Simulation summary

MoN (1 0 0) surface (Pnma), N termination above 2 Mo
functional: r2SCAN
isotropic surface stress f (tensile positive): 1.7 N/m

La2CF2 (0001) surface (P-3m1), F termination above La
functional: r2SCAN
isotropic surface stress f (tensile positive): 1.4 N/m

MoAl12 (Im-3), (100) surface, ending in 4 Al over MoAl4
functional: r2SCAN
isotropic surface stress f (tensile positive): 0.8 N/m

ReCeB4 (2 1 1) surface (Pbam), 4 B termination above ReB2
functional: r2SCAN
isotropic surface stress f (tensile positive): 2.9 N/m

CoMg13 (1 1 0) surface (C2/m), Mg termination above Mg, Mg and 2 Mg
functional: r2SCAN
isotropic surface stress f (tensile positive): 0.9 N/m

TmPdGa2 (Cmcm), (110) surface, ending in 2 Ga over Pd
functional: r2SCAN
isotropic surface stress f (tensile positive): 0.6 N/m

CoVB3 (0 0 1) surface (Cmcm), CoVB3 termination above CoVB3
functional: r2SCAN
isotropic surface stress f (tensile positive): 3.8 N/m

RhPdCuS4 (1 0 1) surface (Imma), half a plane of Rh termination above Cu
functional: r2SCAN
isotropic surface stress f (tensile positive): -0.2 N/m

V3Se4 (2 0 -1) surface (C2/m), Se termination above VSe
functional: r2SCAN
isotropic surface stress f (tensile positive): 0.8 N/m

rock-salt BiLa (1 0 0) surface, BiLa termination above BiLa
functional: r²SCAN+rVV10
isotropic surface stress f (tensile positive): 0.8 N/m

ordered Hg0.5Cd0.5Se (1 1 0) surface (I-42d), HgCdSe2 termination above HgCdSe2
functional: r²SCAN+rVV10
isotropic surface stress f (tensile positive): 0.3 N/m

SnPt4Ni3 (0 0 1) surface (I4/mmm), half a plane of NiSn termination above 2 Pt
functional: r2SCAN
isotropic surface stress f (tensile positive): 3.0 N/m

Pb2Pd (1 0 1) surface (I4/mcm), Pb termination above Pd
functional: r2SCAN
isotropic surface stress f (tensile positive): 1.4 N/m

Cr3N2 (R-3c), (10-10) surface, ending in Cr3N2 over Cr3N2
functional: r2SCAN
isotropic surface stress f (tensile positive): 0.1 N/m

beta′-ZnAg (1 0 0) surface (Pm-3m), half a plane of Zn termination above Ag
functional: r2SCAN
isotropic surface stress f (tensile positive): 1.2 N/m

Ni2La3Ge4 (0 0 1) surface (C2/m), Ge termination above La
functional: r2SCAN
isotropic surface stress f (tensile positive): 1.1 N/m

SrP3 (2 0 -3) surface (C2/m), SrP5 termination above SrP
functional: r2SCAN
isotropic surface stress f (tensile positive): 0.5 N/m

Cu2CaSrAs2 (0001) surface (P-3m1), half a plane of Sr termination above CuAs
functional: r2SCAN
remark: The ionisation energy lies outside the usual range, so it may be wrong
isotropic surface stress f (tensile positive): 0.6 N/m

MgCdTe2 (P-4m2), (112) surface, ending in MgCdTe2 over MgCdTe2
functional: r²SCAN+rVV10
isotropic surface stress f (tensile positive): 0.3 N/m

TiUBaO6 (0 1 1) surface (P21/c), Ba termination above O, O and TiO
functional: r2SCAN
isotropic surface stress f (tensile positive): 0.4 N/m